DFT results

## Si3≡Si• dangling bond near the Al₂O₃/Si(001) interface, 0.9 Å into the Si from interface 1, the upper (001) face of Si against Al2O3, total charge +1, reaction: Si-H + H in a bond of the channel → bare Si + H2
DFT-HSE06 results
remark: one path at one site in one model; an end point may not be fully relaxed; more than one step, with one saddle converged; this method missed its lab check
energy of the activated complex (ref. neutral DB alone, H₂(g) and one hole at the Si VB edge): 0.35 eV